Simulation summary

Nb4N3 (space group I4/mmm), O trapped at a vacancy of N, the lowest of the inequivalent N sites, O next to 6 Nb, including the vacancy's formation, O taken from H2O with release of H2, removed N referred to the pure element
functional: PBEsol on rescaled r2SCAN geometries
remark: not checked against measurements
dissolution energy neglecting zero-point vibrations: 1.39 eV
ZPE-corrected solution energy (ZPE from r2SCAN): 1.16 eV

In-Ga-Zn oxide (amorphous, 1:3:2 metal atomic ratio), Zn atom (bonded to 5 O; to 4 O without the defect; 3.82 Å from the defect) at an O vacancy (charge 0; the missing O was bonded to 3 Ga; nearest metals Ga at 1.6 Å, Ga at 2.5 Å, Zn at 2.6 Å, Ga at 2.6 Å and Ga at 3.3 Å)
functional: DFT (r2SCAN)
remark: not checked against measurements; a learned potential made the glass; with the core hole its sign may differ
Zn 1s binding energy shift in the initial-state approximation, relative to the Zn mean in the pristine film: 0.10 eV
initial-state chemical shift of the Zn 1s XPS binding energy from the same atom's defect-free value: -0.16 eV

amorphous In-Ga oxide (In:Ga = 1:2), Ga atom (bonded to 4 O at 1.81 to 1.92 Å) (the higher in coupling of 2 such), defect-free, quenched sample 6
functional: HSE06 on r2SCAN geometries
remark: such values missed their lab check; a learned potential made the glass
⁷¹Ga quadrupole coupling C_Q (eQV_zz/h): 20.8 MHz

OH-terminated amorphous InGaZnO4 (6.9 OH nm⁻²), gain peak (mostly the O-H stretch of weakly hydrogen-bonded OH bonded to two Zn) in the infrared difference spectrum (after less before, reacting groups only, field normal to the surface, 20 cm-1 line width) of the step O-H* + TiCl4 → O-TiCl3* + HCl, cell covering 1.2 square nanometres
functional: r2SCAN+rVV10
remark: such values missed their lab check in r2SCAN+rVV10; one small patch, and a learned potential made the glass; the product may have lower forms
harmonic vibrational frequency: 3785 cm-1